| Crystal | System | Theory | Remark | ¹⁷O quadrupole coupling C_Q (eQV_zz/h) [MHz] | EFG asymmetry parameter η |
|---|---|---|---|---|---|
| amorphous oxide with a metal composition of In:Ga:Zn = 1:3:6 | O atom (neighbours Zn at 1.91 Å (which has 4 O), In at 2.09 Å (5 O), In at 2.10 Å (5 O); 1.72 Å from the defect) at an O vacancy (charge +2; the missing O was bonded to 3 In and 1 Zn; nearest metals Zn at 2.4 Å, In at 2.4 Å, In at 2.5 Å, In at 2.7 Å and In at 2.9 Å) | HSE06 on r2SCAN geometries | such values missed their lab check; a learned potential made the glass; includes a lasting rearrangement of the glass | 5.31 | 0.17 |